(011) PbMg15Te8S8 surface (space group C2) / DFT (r2SCAN) / surface energy γ 0.44 J m⁻²
Fe5Co (space group P-3m1), elements: metals / DFT (r2SCAN) / formation energy of the most stable exchange antisite pair -0.08 eV
(103) Ru2Pt3 surface (space group I4/mmm) / DFT (r2SCAN) / E_vac − E_F 5.06 eV
SmCu3Fe4O12 (space group Im-3) / DFT (r2SCAN) (remark: 4f moments left out) / largest atomic magnetic moment 3.36 μ_B / saturation magnetisation μ_0M_s 0.84 T / absolute spin polarisation at the Fermi level 89 % / E(lowest non-FM order) − E(FM) 18 meV per magnetic atom
ThGeN (space group P21/m) / DFT (r2SCAN) / total magnetic moment per atom 0.00 Bohr magnetons per atom
Cu3Mg2SbO6 (space group R-3c) / hybrid DFT (HSE06) / calculated E_g (direct) 2.53 eV / theoretical density 5.30 g/cm^3 / energy above the convex hull of competing phases -46 meV atom⁻¹
Li2TlBr5 (space group Cm) / r2SCAN+rVV10 / K_0 10 GPa
Lu24Cu7VO48 (space group P1) / r2SCAN+U / E_form -3.16 eV/atom
defect chalcopyrite CdGa2Se4 (space group I-4) / DD-r2SCANH with spin-orbit coupling / calculated bandgap energy 2.65 eV; vs experimental value: band gap 2.43 eV (single crystal, photoelectric measurements)
Ti2AsTe2 (space group R-3m) / DFT (r2SCAN) / K_0 32 GPa
Fe3AlSi2 (space group P4/mmm), interstitial C / DFT (r2SCAN) / single-atom carbon binding energy in the host -1.99 eV / relaxation volume Ω_rel of an interstitial carbon atom 10.1 Å3 / total magnetic moment of the cell with one extra C atom relative to the pristine cell 0.00 μ_B
(111) orthorhombic Mo2C surface / the study of adsorption in HSE06 (starting from r2SCAN's structures) / E_ad of H using HSE06 -1.05 eV / E_ad of Cl using HSE06 -2.41 eV / difference in adsorption energies (H minus Cl) at the HSE06 level 1.36 eV
Ta16SiC8As7 (space group P-6m2) / DFT (r2SCAN) / E_form -0.65 eV/atom
Zr15O29(TeO3) (space group P1) / DFT (r2SCAN) / volume 11.9 Å³/atom
MgCd2SeS2 (space group Cc) / hybrid DFT (HSE06) / calculated bandgap energy 2.71 eV
NaLiZnP2O7 (space group P2_1/c) / DFT (r2SCAN) / K_0 55 GPa
Cd5ZnO6 (space group C2/m), boron interstitial defect (B_i) / DFT (r2SCAN) (remark: sensitive to the k-mesh, may include the filling of a band) / single-atom boron binding energy in the host 0.11 eV
(102) I3Br surface (space group P-1) / r2SCAN+rVV10 / surface energy γ 0.14 J m⁻²
BaSr2Ag (space group Pnma), neutral strontium-site vacancy (V_Sr), at the Sr-rich extreme / DFT (r2SCAN) / formation energy 1.08 eV
(112) CoBe3 surface (space group I4/mmm) / DFT (r2SCAN) / E_vac − E_F 5.14 eV
KNd2CuS4 (space group Cmcm), (131) surface / DFT (r2SCAN) / surface energy γ 0.58 J m⁻²
SiTe3 (space group Pnma) / hybrid DFT (HSE06) / calculated bandgap energy 0.33 eV
(001) Pt5Zn6 surface (space group Immm) / RPBE / RPBE ΔE_ads(*H) -0.21 eV / ΔE_ads(CO) at the RPBE level -0.99 eV / H adsorption energy minus CO adsorption energy (RPBE) 0.78 eV
IrSb (space group P63/mmc), (11-20) surface / DFT (r2SCAN) / surface energy γ 1.16 J m⁻²
Ca2BeSi2O7 (space group P-421m) / DFT (r2SCAN) / depth of the hole polaron level 2.78 eV / hole self-trapping energy 0.98 eV
Y3HfGa12 (space group P4/mmm) / DFT (r2SCAN) / volume 18.5 Å³/atom
(12-31) Zr4Ti3 surface (space group P6_3/m) / DFT (r2SCAN) / E_vac − E_F 3.82 eV
MnSn4Se5 (space group I4) / DFT (r2SCAN) / E_form -0.49 eV/atom
(110) DyCu4Hg surface (space group F-43m) / DFT (r2SCAN) / E_vac − E_F 4.26 eV
Sr3MgTe4 (space group P4/mmm) / G0W0 with spin-orbit coupling / calculated bandgap energy 2.58 eV
BiInSe3 (space group Pnma) / r2SCAN+rVV10 / total magnetic moment per atom 0.00 Bohr magnetons per atom
PtZnGa (space group P4_2/mmc) / MS2 / E_form -0.45 eV/atom